Calculated properties

[r2SCAN+rVV10] Si(100)-(2×1), with one H on each dimer atom, etch step (*Ge)(*Si)(*SiH)SiF + HF(g) + H2O(g) → (*Ge)(*Si)SiF2 + *SiH2 + H2O(g) (HF breaking the Si-Si dimer bond, with H2O as the proton's relay; Ge in place of one of the site's Si neighbours), 1.18 nm² cell: ZPE correction to the activation energy from the adsorbed state = -0.04 eV, ZPE correction to ETS (referenced to separated reactants) = 0.12 eV, zero-point-energy correction to the reactant co-adsorption energy before reaction = 0.16 eV, reaction ZPE change, ΔZPE_rxn (separated products minus separated reactants) = 0.03 eV